First-principles data

SnPtZn (F-43m) / r²SCAN / formation energy: -0.49 eV/atom
C6H6N2O4S (Cc) / r²SCAN+D3(BJ) / formation energy: -0.28 eV/atom
Y2CoPd3 (R-3m) / HSE06 (remark: doubtful: it includes the strain energy of another functional's geometry) / formation energy: -0.77 eV/atom
Ti2CdC (R-3m) / PET-OMat-S (machine-learned potential) / formation energy: -0.59 eV/atom
Al5CoIr4 (P4/mmm) / r²SCAN (remark: doubtful: it includes the strain energy of another functional's geometry) / formation energy: -0.98 eV/atom
Zn2SnCdTe4 (Aem2) / AM05 (remark: doubtful: it includes the strain energy of another functional's geometry) / formation energy: -0.17 eV/atom
Bi2MgO6 (C2/m) / LDA (remark: doubtful: it includes the strain energy of another functional's geometry) / formation energy: -1.39 eV/atom
TlHg2CsTe4 (I222) / PET-OMat-S (machine-learned potential) / formation energy: -0.36 eV/atom
CaLaMg4Cu4 (P-1) / GGA-PBEsol / formation energy: -0.10 eV/atom
LaIr2In9 (P6/mmm) / r²SCAN / formation energy: -0.30 eV/atom
InAlCu2O4 (R-3m) / GGA-PBEsol / formation energy: -1.54 eV/atom
GaRh5P (P4/mmm) / AM05 / formation energy: -0.41 eV/atom
Ge2S3Se (Cm) / rVV10 / formation energy: -0.32 eV/atom
NiAg2Mn2O6 (R3) / AM05 (remark: doubtful: it includes the strain energy of another functional's geometry) / formation energy: -1.10 eV/atom
ScYCs2O4 (P-3m1) / LDA (remark: doubtful: it includes the strain energy of another functional's geometry) / formation energy: -2.94 eV/atom
PtNi3Co2Si6 (Pm) / MACE-MPA-0 (machine-learned potential) / formation energy: -0.46 eV/atom
Co2PdSiO4 (Fmm2) / GGA-PBEsol / formation energy: -1.07 eV/atom
WHf2S5Te (P3m1) / vdW-DF3-opt1 / formation energy: -1.16 eV/atom
EuAgSF (P4/nmm) / r²SCAN (remark: doubtful: it includes the strain energy of another functional's geometry) / formation energy: -2.23 eV/atom
AlRu2Ta2 (P4/mbm) / r²SCAN / formation energy: -0.24 eV/atom
Nb2BaCu2O7 (I4/mmm) / TPSS (remark: doubtful: it includes the strain energy of another functional's geometry) / formation energy: -2.00 eV/atom
TaRu3 (Pmm2) / revTPSS (remark: doubtful: it includes the strain energy of another functional's geometry) / formation energy: -0.09 eV/atom
Cs3Na3Bi2 (P3m1) / MACE-MPA-0 (machine-learned potential) / formation energy: -0.36 eV/atom
Sb2B2P3As (P3m1) / PET-MAD-S 1.6 (machine-learned potential) / formation energy: 0.06 eV/atom